crystal & symmetry & case & method & result & measured \\
\hline
tetragonal thallium indium ditelluride(1 0 1) & - & 10.9 Å thick film & HSE06@PBE & computed min. direct gap 1.715 eV & - \\
Ta$_{2}$O$_{5}$ (tantalum pentoxide) & Pmmn & (0 1 0) facet, 6.5 Å thick film & r²SCAN & computed bandgap energy 2.43 eV & bulk Ta2O5 (phase not stated): band gap 4.2 eV (300 K) \\
Mg$_{5}$S$_{3}$Se$_{2}$(11-20) & R3m & 6.2 Å thick film & GGA-PBE & surface energy γ 0.51 J/m2 & - \\
GeSiCSn & R3m & (11-20) surface, 7.4 Å film & PET-OMAD-S (machine-learned potential) & surface energy γ 1.19 J/m2 & - \\
Al$_{3}$PSb$_{2}$(1 0 0) & Imm2 & 4.2 Å thick film & LAK & EA 3.59 eV & - \\
MoWSi$_{4}$ & C2/m & - & PET-MAD-S 1.6 (machine-learned potential) & average volume per atom 13.3 A^3/atom & - \\
Ti$_{2}$ZrHf$_{2}$N$_{5}$(1 1 0) & I4/mmm & 8.8 Å thick film & PW91 & workfunction 2.01 eV & - \\
LaBa$_{2}$SbO$_{6}$(0 1 0) & C2/m & 6.1 Å thick film & PBE+D3(BJ) & computed bandgap energy 2.27 eV & - \\
CuV2O6 & P-1 & - & GGA-PBEsol & E$_{f}$ -1.96 eV/atom & - \\
L10 FeNi(1 1 0) & P4/mmm & 5.2 Å thick film & GGA-PBEsol & DOS near E$_{F}$ (about ±0.2 eV) 1.025 states/eV per atom; spin polarization around the Fermi energy -57.89 %; largest local spin magnetic moment μ$_{spin}$ 2.913 μ_B & - \\
GaTe (gallium telluride) & P-3m1 & - & GGA-PBE & DOS near E$_{F}$ (about ±0.4 eV) 0.308 states/eV per atom & - \\
MoW$_{3}$O$_{12}$ & Cm & - & PET-OMat-S (machine-learned potential) & G$_{Hill}$ 73.28 GPa; Hill Young's modulus E$_{H}$ 193.3 GPa; Poisson's ratio (Hill) 0.319 & - \\